First-principles data

Tl₂SeOF₄ [Cmcm] by r2SCAN+rVV10 -> ΔH_f -1.7 eV atom⁻¹
La₂CeCuS₅ [Cmc2₁] by r²SCAN -> NN Cu–S separation 2.28 Å, NN Ce–S separation 2.77 Å, NN La–S separation 2.94 Å
Ba₃GeO [Imma] by r2SCAN+rVV10 -> energy above the hull (EAH) 0.0 meV/atom, E_coh 4.28 eV atom⁻¹, density ρ 5.46 g/cm^3
SrLaMgRuO₆ [Pc] by r²SCAN -> average net Bader charge per Sr atom 1.62 e, average net Bader charge per La atom 2.16 e, average net Bader charge per Mg atom 1.76 e, average net Bader charge per Ru atom 2.10 e, average net Bader charge per O atom -1.27 e
Ba₃NBr₃ [C2/m] by r2SCAN + SOC -> SOC-corrected r2SCAN band gap 1.96 eV
K₃AmF₈ [I4/mmm] by r²SCAN -> n-type DOS effective mass 17 m_0, 300 K effective density of conduction-band states N_C 1.7e+21 per cm³, energy of the next same-spin conduction band above the lowest conduction band 0.00 eV, separation between E_c↑ and E_c↓ 1.39 eV, effective mass of holes 13 m_0, m*_DOS,h 9.9 m_0
ThCu₂Ge₂ [I4/mmm] by r²SCAN -> V_zz(Th) 6.68 ×10²¹ V/m², electric field gradient asymmetry η at the thorium nucleus 0.00, magnitude of the Th quadrupole coupling constant 502 MHz, maximum thorium nuclear quadrupole resonance (NQR) frequency 151 MHz, V_zz(Cu) -1.40 ×10²¹ V/m², electric field gradient asymmetry η at the copper nucleus 0.00
Ti₃NbIn₂ [P-3m1] by r²SCAN -> absorption cross section per unit volume of a small sphere in water from 400 to 700 nm 14 μm²/μm³, absorption cross section per unit volume of a small sphere in water from 700 to 1350 nm 4.1 μm²/μm³
CsAuSe₂S [C2/c] by r2SCAN+rVV10 -> average net Bader charge per Cs atom 0.83 e, average net Bader charge per Au atom -0.09 e, average net Bader charge per Se atom -0.17 e, average net Bader charge per S atom -0.39 e
Nb₂Mn₅AlB₂ [P4/mbm] by r²SCAN -> average Bader volume per Nb atom 13.6 Å^3, average Bader volume per Mn atom 12.3 Å^3, average Bader volume per Al atom 10.1 Å^3, average Bader volume per B atom 9.6 Å^3
Ca₂LaFe₃O₈ [Pmc2₁] by r2SCAN+U -> stiffness coefficient c44 58.9 GPa, stiffness coefficient c55 72.0 GPa, stiffness coefficient c66 74.6 GPa
C₃HO₆Tb [Pnma] by r2SCAN+rVV10 -> average net Bader charge per Tb atom 2.32 e, average net Bader charge per H atom 0.15 e, average net Bader charge per C atom 1.73 e, average net Bader charge per O atom -1.28 e
Rb₂LiFeF₆ [Fm-3m] by r2SCAN+U -> V_zz(Rb) 0.00 ×10²¹ V/m², V_zz(Li) 0.00 ×10²¹ V/m², V_zz(Fe) 0.00 ×10²¹ V/m², V_zz(F) 7.33 ×10²¹ V/m², electric field gradient asymmetry η at the fluorine nucleus 0.00
TaPt₉Cu₂ [P4/mmm] by r²SCAN -> 450 nm reflectance 63 %, 550 nm reflectance 68 %, 633 nm reflectance 67 %, 650 nm reflectance 67 %
SrMn₃Cr₄O₁₂ [Im-3] by r2SCAN+U -> bulk modulus 217 GPa
La₂PdPt₃In₂ [P3m1] by r²SCAN -> NN Pt–In separation 2.76 Å, NN Pd–In separation 2.79 Å, NN La–Pt separation 3.07 Å
Cs5CrCl8 [Cmmm] by r2SCAN+U+rVV10 shifted to the HSE06 gap -> refractive index along the a axis at 589 nm 1.57, refractive index n_b at 589 nm 1.56, n (E ∥ c, λ = 589 nm) 1.57
AgMn₄O₈ [C2/m] by HSE -> theoretical spin-resolved band gap (one channel) 3.41 eV
Au5Sn [R32] by r²SCAN -> theoretical band gap with SOC 0.00 eV; vs expt.: band gap 0 eV (a metal, no gap)
SrNb₃Se₆ [P6₃/mcm] by r2SCAN+rVV10 -> Sr 4d partial density of states at the Fermi level per eV per Sr atom 0.11, Nb 4d partial density of states at the Fermi level per eV per Nb atom 1.11, Se 4p partial density of states at the Fermi level per eV per Se atom 0.10
ScAgGe [P-62m] by r²SCAN -> imaginary part of the interband dielectric function at 0.5 eV 13, imaginary part of the interband dielectric function at 0.75 eV 19, imaginary part of the interband dielectric function at 1 eV 28, imaginary part of the interband dielectric function at 1.25 eV 28, imaginary part of the interband dielectric function at 1.5 eV 23, imaginary part of the interband dielectric function at 2 eV 20
Sc₃PTe [P2₁/m] by r²SCAN -> maximum ρλ over the transport axes 49.4 ×10⁻¹⁶ Ω m²
AgSn₃Se₄ [Cmmm] by r2SCAN+rVV10 -> density of states at the Fermi level 0.41 per eV per atom
Zr₄FeRh [I422] by r²SCAN -> magnetization M 0.4 μB per atom